Simulation summary

Compound	Symmetry	Functional	Energy of formation [eV per atom]
RbKZnPb	Amm2, orthorhombic	r2SCAN	-0.20
Li2PbPuCl8	P-1	r2SCAN+rVV10	-1.91
Ba₃Zn₂Ga₄	C2/m, monoclinic	r2SCAN	-0.43
Cu5MnF12	C2/m	r2SCAN+U	-2.02
Y₂AuGa₇	P4mm, tetragonal	r2SCAN	-0.50
PtAg3	R-3m	r2SCAN	-0.04
Cs3CeU2S6	C2/m	r2SCAN+rVV10	-1.88
Cs₂CuF₄	Cmce, orthorhombic	r2SCAN+U	-2.57
HfZr2TaN	P4/mmm	r2SCAN	-0.74
LaNiGaAl	R3m, rhombohedral	r2SCAN	-0.57
Ti₂Co₂Sn	R3̄m, rhombohedral	r2SCAN	-0.30
Cs2RbCr2Cl7	I4/mmm	r2SCAN+U+rVV10	-1.85
Zr₅C₄	R3̄m, rhombohedral	r2SCAN	-0.91
CsCoZrSe₃	P2₁/m, monoclinic	r2SCAN+rVV10	-1.28
Au₅In₂Ge	P1, triclinic	r2SCAN	-0.07
Pd₅In	Cmmm, orthorhombic	r2SCAN	-0.34